With DFT-r2SCAN, we obtain for Cs2Na2SeTe [P4mm] a highest zone-centre vibration of the computed cell of 199.1 cm⁻¹. Calculations on SnSi2Ge2 [Cm] with DFT-PBEsol yield a highest zone-centre vibration of the computed cell of 394.5 cm⁻¹ and an energy of mixing from SnSi4 and SnGe4 in the C2/m structure of 12.01 meV/atom. Calculations on TaCs2OBr5 [I4mm] with MACE-MPA-0 (machine-learned potential) yield a highest zone-centre vibration of the computed cell of 935.2 cm⁻¹. With SevenNet-l3i5 (machine-learned potential), we obtain for Ni3CoMn [Cm] a highest zone-centre vibration of the computed cell of 346.3 cm⁻¹. With DFT-PBEsol, we obtain for Zr2N2Se [C2/m] a highest zone-centre vibration of the computed cell of 661.4 cm⁻¹. With DFT-r2SCAN, we obtain for BaMgSbH [P3m1] a highest zone-centre vibration of the computed cell of 1052 cm⁻¹. Calculations on WSe3 [Imma] with PET-MAD-S 1.6 (machine-learned potential) yield a highest zone-centre vibration of the computed cell of 309.7 cm⁻¹. Calculations on HgF2 [Fm-3m] with DFT-r2SCAN yield a highest zone-centre vibration of the computed cell of 374.9 cm⁻¹. With DFT-HSE06, we obtain for WInAlO6 [P312] a highest zone-centre vibration of the computed cell of 869.2 cm⁻¹ and an energy of mixing from Al2WO6 and In2WO6 in the P-31m structure of 39.82 meV/atom. Calculations on HfSbBi [P4/nmm] with PET-OMat-S (machine-learned potential) yield a highest zone-centre vibration of the computed cell of 166.8 cm⁻¹. With DFT-PBEsol, we obtain for Ta5Si [P2/m] (remark: doubtful: the cells may differ in a second way, such as a distortion that only some of them made, so their differences needn't come from the stated change) a highest zone-centre vibration of the computed cell of 303.9 cm⁻¹. Calculations on ScAgS2 [I-42d] with DFT-r2SCAN yield a highest zone-centre vibration of the computed cell of 351.6 cm⁻¹. Calculations on Mg4MoTeO10 [Amm2] with DFT-HSE06 yield a highest zone-centre vibration of the computed cell of 875.8 cm⁻¹. With DFT-r2SCAN, we obtain for Al4GaN3O3 [Pmm2] a highest zone-centre vibration of the computed cell of 1025 cm⁻¹ and an energy of mixing from Al5N3O3 and Ga5N3O3 in the Pmm2 structure of -40.36 meV/atom. Calculations on Ag2Co2Ba4CN [I4/mmm] with MACE-MPA-0 (machine-learned potential) yield a highest zone-centre vibration of the computed cell of 731.4 cm⁻¹. Calculations on rock-salt BaTe [Fm-3m] with DFT-PBEsol yield a highest zone-centre vibration of the computed cell of 102.5 cm⁻¹. Calculations on K2Fr2OBrCl [I4mm] with DFT-r2SCAN yield a highest zone-centre vibration of the computed cell of 243.7 cm⁻¹ and an energy of mixing from Fr2K2OBr2 and Fr2K2OCl2 in the I4/mmm structure of 1.612 meV/atom. Calculations on ZrSnNa2S4 [P2/m] with DFT-r2SCAN yield a highest zone-centre vibration of the computed cell of 301.0 cm⁻¹. With r2SCAN+D3(BJ)-ATM, we obtain for KNaTeCl6 [P312] a highest zone-centre vibration of the computed cell of 281.0 cm⁻¹. Calculations on chalcopyrite Ga2AsP with DFT-PBEsol yield a highest zone-centre vibration of the computed cell of 364.3 cm⁻¹. Calculations on ZrPbO3 [R-3] with DFT-PBEsol yield a highest zone-centre vibration of the computed cell of 631.5 cm⁻¹. Calculations on AuCs3Br2 [Immm] with DFT-PBEsol yield a highest zone-centre vibration of the computed cell of 77.76 cm⁻¹. Calculations on Cd3Se2S [Cmc2_1] with DFT-PBEsol yield a highest zone-centre vibration of the computed cell of 275.3 cm⁻¹ and an energy of mixing from CdS and CdSe in the P63mc structure of 1.807 meV/atom. Calculations on BeCsBr3 [C2/m] with DFT-r2SCAN yield a highest zone-centre vibration of the computed cell of 533.4 cm⁻¹.